First-principles data

C$_{8}$H$_{6}$Br$_{2}$CdN$_{4}$(0 1 1) surface (Cmcm, orthorhombic), 2 H termination above 4 H, from the bulk band edges by hybrid DFT (HSE06) -> ionization potential 6.92 eV
Ba$_{2}$InAlSe$_{5}$(1 0 0) surface (Cmc2$_{1}$, orthorhombic), Ba$_{2}$InAlSe$_{5}$ termination above Ba$_{2}$InAlSe$_{5}$, from the bulk band edges by r2SCAN+rVV10 -> ionization potential 4.97 eV
CaV$_{2}$O$_{6}$(0 1 0) surface (C2/m, monoclinic), CaV$_{2}$O$_{6}$ termination above CaV$_{2}$O$_{6}$, from the bulk band edges by hybrid DFT (HSE06) -> ionization potential 8.40 eV
MnV4Se8 (F-43m), (110) surface, ending in Se (out of VSe) over half a plane of Se, V (out of VSe) and MnV2Se4, from the bulk band edges by hybrid DFT (HSE06) -> ionization potential 5.82 eV
CdIn$_{4}$P$_{4}$Se(01$\bar{1}$20) surface (R3m, rhombohedral), CdIn$_{4}$P$_{4}$Se termination above CdIn$_{4}$P$_{4}$Se, from the bulk band edges by hybrid DFT (HSE06) -> ionization potential 5.58 eV
CuRhSiS$_{4}$(1 0 1) surface (Imma, orthorhombic), a half layer of Si termination above Cu, from the bulk band edges by DFT (r2SCAN) -> ionization potential 5.60 eV
PN2H (P212121), (001) surface, ending in H over N and P, from the bulk band edges by DFT (r2SCAN) -> ionization potential 7.21 eV
Cu2InGaSe4 (I-4), (101) surface, ending in Se over In, Se and Ga, from the bulk band edges by DFT (r2SCAN) -> ionization potential 5.10 eV
Li3NbO4 (P2/c), (010) surface, ending in Li over LiO2, from the bulk band edges by DFT (r2SCAN) -> ionization potential 6.61 eV
Ru2CrGe (Fm-3m), (111) surface, ending in Ge over Ru, from the bulk band edges by DFT (r2SCAN) -> ionization potential 4.56 eV
MgHg2S3 (Cmc21), (110) surface, ending in MgHgS2 over MgHgS2, from the bulk band edges by r2SCAN+rVV10 -> ionization potential 6.07 eV
SrFe3(PO4)3 (Imma), (110) surface, ending in half a plane of Fe over O, from the bulk band edges by r2SCAN+U -> ionization potential 5.55 eV
SrCaLaBiO6 (Pc), (010) surface, ending in O over O and LaO, from the bulk band edges by DFT (r2SCAN) -> ionization potential 6.34 eV
Gd$_{2}$ZrO$_{5}$(1 1 0) surface (Cmcm, orthorhombic), 2 O termination above O, from the bulk band edges by DFT (r2SCAN) -> ionization potential 5.84 eV
BaAuScTe3 (P21/m), (10-1) surface, ending in Ba over Te, from the bulk band edges by r2SCAN+rVV10 -> ionization potential 2.68 eV
RbO$_{3}$(1 0 $\bar{1}$) surface (P2$_{1}$/c, monoclinic), O termination above Rb, from the bulk band edges by hybrid DFT (HSE06) -> ionization potential 5.98 eV
ferrobustamite (Ca$_{5}$FeSi$_{6}$O$_{18}$), (0 0 1) surface, Si termination above 2 O, from the bulk band edges by hybrid DFT (HSE06) -> ionization potential 5.87 eV
Ta$_{2}$W$_{2}$O$_{11}$(0001) surface (R$\bar{3}$m, rhombohedral), O termination above W, from the bulk band edges by hybrid DFT (HSE06) -> ionization potential 10.09 eV
Ca$_{3}$Ga$_{2}$As$_{4}$(0 1 0) surface (Pnnm, orthorhombic), Ca termination above As, from the bulk band edges by DFT (r2SCAN) -> ionization potential 2.92 eV
ScPS$_{4}$(0 1 0) surface (P$\bar{1}$, triclinic), S termination above S and P, from the bulk band edges by hybrid DFT (HSE06) -> ionization potential 7.18 eV
In$_{2}$TeSe$_{4}$(1 1 0) surface (I4/m, tetragonal), a half layer of Te termination above Se, from the bulk band edges by r2SCAN+rVV10 -> ionization potential 5.68 eV
MgSnF$_{4}$(0 0 1) surface (P$\bar{1}$, triclinic), Sn termination above 2 F, from the bulk band edges by hybrid DFT (HSE06) -> ionization potential 6.45 eV
AgBiCu2F8 (I422), (112) surface, ending in F over F, F, F and AgBiCu2, from the bulk band edges by hybrid DFT (HSE06) -> ionization potential 7.87 eV
ZrSeS2 (P21/m), (102) surface, ending in half a plane of S over Se, half a plane of S and Zr, from the bulk band edges by hybrid DFT (HSE06) -> ionization potential 5.76 eV
PtGeSe (Pca21), (021) surface, ending in Se over Pt, half a plane of Ge, Se, Pt, 2 Ge and Se, from the bulk band edges by DFT (r2SCAN) -> ionization potential 5.37 eV
YAl3C3 (P63/mmc), (0001) surface, ending in half a plane of Y over C, from the bulk band edges by DFT (r2SCAN) -> ionization potential 2.11 eV
Sr3CuPtO6 (C2/c), (001) surface, ending in half a plane of O over half a plane of Pt, O, half a plane of O and Sr, from the bulk band edges by DFT (r2SCAN) -> ionization potential 4.96 eV
Cu2ZnSiSe3S (Cm), (11-1) surface, ending in half a plane of Zn over S, from the bulk band edges by DFT (r2SCAN) -> ionization potential 5.15 eV
Ba$_{3}$GaS$_{4}$Br(1 0 0) surface (Pnma, orthorhombic), Br termination above S, from the bulk band edges by r2SCAN+rVV10 -> ionization potential 6.06 eV
NiV$_{2}$Te$_{2}$O$_{10}$(1 0 1) surface (P$\bar{1}$, triclinic), a half layer of Te termination above O, from the bulk band edges by r2SCAN+U -> ionization potential 6.91 eV
BaLa2CoS5 (I4/mcm), (101) surface, ending in half a plane of S over La, from the bulk band edges by DFT (r2SCAN) -> ionization potential 5.40 eV
La$_{3}$AlO$_{6}$(1 1 0) surface (Cmc2$_{1}$, orthorhombic), O termination above La and O, from the bulk band edges by DFT (r2SCAN) -> ionization potential 5.00 eV